Calculated properties

monoclinic TaNbO₅ [P2₁/m, no. 11], (010) facet, 9.6 Å film / SCAN (remark: doubtful: it includes the strain energy of another functional's geometry) / surface energy 0.87 J m⁻²
trigonal Na₂LiRhH₆ [P3̄m1, no. 164], neutral vacant Li site (Va_Li), 60-atom cell / PBEsol / computed widest gap in the density of states around E_F 2.683 eV / computed HOMO-LUMO energy gap ΔE_HL 0.000 eV
MgVO3 [Cmcm] / HSE06 / computed HOMO-LUMO energy gap ΔE_HL 4.027 eV / largest on-site spin moment 0.793 μB
hexagonal Fe₂Co [P6̄m2, no. 187], (112̄0) facet, 3.6 Å film / HSEsol / computed band gap E_g 0.00 eV
monoclinic Sr₂GeS₄ [P2₁/m, no. 11], Ca-for-Sr substitution (Ca_Sr) (site 2 of 2), 1 in 8 / PBEsol / substitution energy E_sub 0.44 eV
tetragonal Pd₂AgCu₅ [I4/mmm, no. 139], Ga-for-Cu substitution (Ga_Cu) (next to 2 Ag, 6 Cu and 4 Pd), 1 in 20 / r²SCAN+rVV10+SOC (remark: doubtful: it includes the strain energy of another functional's geometry) / substitution energy E_sub -1.12 eV
orthorhombic TiCoAl [Cmcm, no. 63], (001) facet, 10.0 Å film / mBEEF / N(E) within ~0.2 eV of E_F 0.809 states/eV per atom
cubic V₃Ru [Fm3̄m, no. 225], (110) facet, 8.4 Å film / r2SCAN / N(E) within ~0.2 eV of E_F 1.001 states/eV per atom
AuInBi [P3m1] / PBEsol (remark: without LO-TO splitting) / highest optical phonon frequency at Γ 131 cm-1
PdZrSb2 [P4/nmm], (100) surface, 6.3 Å film / PBEsol (remark: doubtful) / N(E) within ~0.2 eV of E_F 0.547 states/eV per atom
trigonal Ti₁₀Si₇ [P3̄1m, no. 162], As-for-Si substitution (As_Si) (12-fold site), 1 in 14 / r2SCAN / substitution energy E_sub -0.69 eV
La4InTe3 [I4/mmm], Ga substituting for In, 1 in 4 / r2SCAN / N(E) within ~0.4 eV of E_F 0.454 states/eV per atom
C15 TiCo₂ [Fd3̄m, no. 227], La-for-Ti substitution (La_Ti), 1 in 8 / HSEsol / N(E) within ~0.4 eV of E_F 0.849 states/eV per atom
cubic BaCaZnIn [F4̄3m, no. 216], (110) facet, 13.9 Å film / PBEsol+D3 / work function 2.96 eV
wolframite-type MgMoO₄, (010) facet, 17.1 Å film / WC / ionisation energy 6.56 eV
Ti6AlSnC2 [Fm-3m] / HSE06 / N(E) within ~0.4 eV of E_F 0.541 states/eV per atom / isotropic shear modulus μ (Hill approximation) 88.35 GPa / Hill Young's modulus E_H 226.0 GPa / maximum zone-centre vibrational frequency of the computational cell 674.4 cm-1 / energy of mixing ΔE_mix (reference states: Ti₃AlC and Ti₃SnC, both in space group Pm3̄m) -6.836 meV atom⁻¹ / ν_VRH 0.279
trigonal CoNiCu₄ [P3m1, no. 156], (112̄0) facet, 7.5 Å film / BEEF-vdW (remark: doubtful: it includes the strain energy of another functional's geometry) / surface energy 1.74 J m⁻²
hexagonal PuSi₂ [P6/mmm, no. 191], neutral vacant Si site (Va_Si), 36-atom cell / PBEsol+SOC (remark: not the ground state; doubtful) / cell spin magnetic moment 54.18 μB
hexagonal V₃GaC₂ [P6₃/mmc, no. 194], Sn-for-Ga substitution (Sn_Ga), 1 in 8 / PET-OMat-S (machine-learned potential) / substitution energy E_sub 0.57 eV
tetragonal MgSc₃Au₂ [P4/mmm, no. 123], neutral Mg-on-Sc antisite defect (Mg_Sc) (14-fold site), 54-atom cell / PBEsol / mean radial displacement of the defect's first coordination shell (positive outward) 0.024 Å / maximum displacement of a host atom from its unrelaxed position 0.099 Å
tetragonal LiAgAl₂Se₄ [I4̄2m, no. 121], neutral vacant Al site (Va_Al), 40-atom cell / HISS / computed widest gap in the density of states around E_F 2.203 eV / computed HOMO-LUMO energy gap ΔE_HL 0.068 eV / cell spin magnetic moment 3 μB / largest on-site spin moment 0.302 μB
B₄CO₄, (110)-oriented slab, about 12 Å thick (on the ordered crystal's own axes) / HSE06 / electron affinity χ 2.31 eV
rhombohedral ordered Sc₀.₄In₀.₄Ga₀.₂N [R3̄m, no. 166] / HSE06 / computed widest gap in the density of states around E_F 2.869 eV / computed HOMO-LUMO energy gap ΔE_HL 2.869 eV
chalcopyrite CuAlSe₂ [I4̄2d, no. 122], Pd-for-Cu substitution (Pd_Cu), 1 in 16 / TM (remark: doubtful: it includes the strain energy of another functional's geometry) / substitution energy E_sub 0.97 eV
hexagonal Hf₃Pb [P6₃/mmc, no. 194] / SevenNet-0 (machine-learned potential) / mean atomic volume 22.5 Å³/atom
orthorhombic ScTe₃ [Cmcm, no. 63] / PET-OMat-S (machine-learned potential) (remark: doubtful: it includes the strain energy of another functional's geometry) / formation enthalpy -0.69 eV per atom
Pd6NiAu2Sn6 [P3m1] / r2SCAN / lattice parameter a 4.423 Å / cell parameter along the c axis 16.74 Å
rhombohedral Rh₃Te₈ [R3̄, no. 148], P-for-Te substitution (P_Te) (4-fold site), 1 in 24 / HSE06 (remark: doubtful: it includes the strain energy of another functional's geometry) / substitution energy E_sub 0.15 eV
Ca3Au2Zn2Sb4 [P-3m1] / HSE06 / N(E) within ~0.4 eV of E_F 0.073 states/eV per atom
tetragonal ordered Mg₀.₄Hg₀.₆Te₀.₈Se₀.₂ [I4̄m2, no. 119] / r2SCAN / mean atomic volume 33.1 Å³/atom
PbFCl-type TbOCl, (100) facet, 5.8 Å film / N12-SX (remark: doubtful) / computed band gap E_g 4.86 eV
tetragonal Al₂GeSe [I4̄2d, no. 122], (110) facet, 8.1 Å film / PBEsol / computed smallest valence-to-conduction band gap at the same k-point 0.826 eV